Calculated properties

compound	functional	remark	hop-over (roll-over) step-descent rate per path at 25 °C [s⁻¹]	hop-over (roll-over) step-descent rate per path at 100 °C [s⁻¹]	hop-over (roll-over) step-descent rate per path at 250 °C [s⁻¹]	hop-over (roll-over) step-descent rate per path at 400 °C [s⁻¹]
lone Fe adatom at a step of Pt(100) whose edge runs along a close-packed row	transition-state theory on RPBE with r2SCAN+rVV10's prefactor	the same calculation in r2SCAN+rVV10 missed its lab check on barriers	2.3e-06	0.011	170	35000
single Au adatom at a triangular-microfacet step edge (B step) on the (111) face of Rh	transition-state theory on r2SCAN+rVV10 with PBEsol's prefactor	this method missed its lab check on barriers; the slab's magnetism may be an artefact	56000	1.7e+06	7.9e+07	6.8e+08